Within transition-state theory on optB88-vdW//r²SCAN+rVV10 (no better than guessing on published processes), the initial uptake of MoCl5 after the inhibitor (dimethylamino)trimethylsilane (100 Pa; a full layer wherever it stays) on bare Mo(110) as against amorphous SiO2 with 4.1 × 10¹⁴ OH/cm² (partial pressure of the precursor: 10 Pa) (remark: r2SCAN+rVV10 missed its lab check on sticking probabilities; first steps on ideal surfaces, not a film's selectivity; one patch of a glass that a learned potential made; the slab has a lower form; this approach missed its lab check on selectivity; uptake on Mo(110) may be too high) is found to have a log10 of the Mo(110)/SiO2 uptake rate ratio at 250 °C of 13.7.